Simulation summary

formula; symmetry; theory; result
Y2Ni4Sn3; Cmce; DFT-r2SCAN; "bare Drude plasma energy 3.07 eV; smallest eigenvalue of the unscreened plasma frequency tensor 2.94 eV; lowest plasmon energy 14.19 eV; plasmonic quality factor −ε_1/ε_2 at 633 nm 0.04; solar absorptivity of the opaque material 44 %; luminous transmittance of a 10 nm thick film 32 %"
YPtSn₃; I4mm; DFT-r2SCAN; "volume-normalised absorption cross-section of a small spherical particle in water over 400–700 nm 11 μm²/μm³; volume-normalised absorption cross-section of a small spherical particle in water over 700–1350 nm 3.4 μm²/μm³"
PdAu₆Sn; P6̄m2; DFT-r2SCAN; "Pd 4d PDOS per atom integrated over occupied states 9.5; occupied Pd 4d band center relative to the Fermi level -2.05 eV; Au 5d PDOS per atom integrated over occupied states 9.7; occupied Au 5d band center relative to the Fermi level -4.42 eV; Sn 5s PDOS per atom integrated over occupied states 1.7; occupied Sn 5s band center relative to the Fermi level -7.37 eV"
AgMgHg₂F₈; P1̄; DFT-r2SCAN; magnetic moment per atom 0.00 μB per atom
Rb2LiAlCl6; Fm-3m; r²SCAN+rVV10 shifted to the HSE06 gap; "direct optical absorption onset E_onset at 10 μm⁻¹ 6.85 eV; coefficient of direct absorption for 589 nm light 0.00 per μm; theoretical maximum power conversion efficiency of a 0.5 μm thick solar cell from direct absorption 0.0 %"
RbZr2Se6; Immm; r²SCAN+rVV10; "distance between nearest selenium atoms 2.65 Å; shortest Zr–Se bond length 2.74 Å; shortest Rb–Se bond length 3.49 Å"
CdTiO3; Pmc21; DFT-r2SCAN; m_e* 1.30 m_0
Zr₄CuAs; P4/mcc; DFT-r2SCAN; "width of the hyperbolic region 0.00 eV; absorptive part ε_2 of the interband dielectric function averaged from 800 to 2500 nm 44"
Pd2Cu5Au; I4/mmm; DFT-r2SCAN; "real part of the dielectric function at 633 nm -11; imaginary part of the relative permittivity at 633 nm 17"
C₁₀H₁₀O₆; P1̄; r²SCAN+rVV10; "electron m* (∥ b) 1.2 m_0; effective mass m_n* for electrons 17° away from the a axis 2.3 m_0; electron effective mass at 6° from the normal to the ab plane 7.2 m_0"
PbTe₂; I4/mcm; r²SCAN+rVV10; "elastic tensor component C11 63.0 GPa; elastic tensor component C12 51.5 GPa; elastic tensor component C13 28.7 GPa; elastic tensor component C33 57.0 GPa; elastic tensor component C44 22.2 GPa; elastic tensor component C66 34.5 GPa"
NaZnInCl₆; P3̄1c; DFT-HSE06; "calculated minimum direct energy gap 5.15 eV; calculated band gap with SOC 5.10 eV"
C₁₆H₂₀N₂O₆; P1̄; r²SCAN+rVV10 shifted to the HSE06 gap; "direct optical absorption onset E_onset at 1 μm⁻¹ 4.42 eV; calculated absorption threshold measured from the band-gap energy 0.02 eV; direct optical absorption onset E_onset at 10 μm⁻¹ 4.42 eV; coefficient of direct absorption for 589 nm light 0.00 per μm; theoretical maximum power conversion efficiency of a 0.5 μm thick solar cell from direct absorption 0.0 %"
Ba₃Cu; Cmcm; r²SCAN+rVV10; "electric field gradient V_zz at Cu 3.74 ×10²¹ V/m²; electric field gradient asymmetry η at the copper nucleus 0.87; magnitude of e²qQ/h at the Cu site 19.9 MHz; highest NQR transition frequency for Cu 11.1 MHz"
UAuSi; P6̄m2; DFT-r2SCAN; "interband imaginary permittivity ε″ at 0.5 eV 39; interband imaginary permittivity ε″ at 0.75 eV 32; interband imaginary permittivity ε″ at 1 eV 20; interband imaginary permittivity ε″ at 1.25 eV 20; interband imaginary permittivity ε″ at 1.5 eV 21; interband imaginary permittivity ε″ at 2 eV 19"
Eu₆AsO₁₂; R3̄; DFT-r2SCAN; density of states at the Fermi energy 0.52 per eV per atom